DFT results

low quartz (SiO2), germanium-on-silicon substitution neighboring a boron-on-silicon substitution (Ge_Si–B_Si), charge 0, spin 1/2, about C1 symmetry, nucleus: Si with 4 O at 1.61 to 1.62 Å, 4.35 Å from the atom with the most spin / r2SCAN on HSE06 geometries / site spin magnetisation (Voronoi-cell integration): 0.000 electrons
4H-SiC, oxygen in an interstitial position neighboring a chlorine-on-carbon substitution (O_i–Cl_C), 4H polytype, charge 0, spin 1/2, on the quasi-cubic site of C, about Cs symmetry, nucleus: C with 4 Si at 1.87 to 1.89 Å, 4.34 Å from the atom with the most spin, mean of 2 alike / r2SCAN on HSE06 geometries / site spin magnetisation (Voronoi-cell integration): 0.014 electrons
Si, fluorine in an interstitial position neighboring a substitutional gold atom (F_i–Au_Si), charge +1, spin 1/2, about Cs symmetry, nucleus: Au with 6 Si at 2.44 to 2.91 Å and 1 F at 2.57 Å, part of the defect, 2.46 Å from the atom with the most spin / r2SCAN on HSE06 geometries / site spin magnetisation (Voronoi-cell integration): 0.112 electrons
monoclinic HfO2, boron-on-hafnium substitution (B_Hf), charge +1, spin 1, about C1 symmetry, nucleus: Hf with 7 O at 2.03 to 2.25 Å, 6.3 Å from the atom with the most spin / HSE (remark: a lower, rearranged state exists) / site spin magnetisation (Voronoi-cell integration): 0.009 electrons / site-projected net spin of s character (PAW sphere): 0.001 electrons / integrated p spin density inside the atomic PAW sphere: 0.003 electrons / d-orbital spin population in the atom's PAW sphere: 0.005 electrons
beta-Si3N4 (P63/m, hexagonal), oxygen-on-nitrogen substitution (O_N), charge -2, spin 1/2, on the N site with 3 Si at a mean 1.74 Å, about C1 symmetry, nucleus: Si with 4 N at 1.71 to 1.74 Å, 5.1 Å from the atom with the most spin / PBEsol on HSE06 geometries (remark: this charge is never the stable one) / site spin magnetisation (Voronoi-cell integration): 0.008 electrons
rutile SnO2 (P42/mnm), Ti on Sn's site, charge +1, spin 1/2, about C2v symmetry, nucleus: Sn with 6 O at 2.02 to 2.20 Å, 2.2 Å from the atom with the most spin, mean of 2 alike / DD-PBE0 on HSE06 geometries / site spin magnetisation (Voronoi-cell integration): -0.006 electrons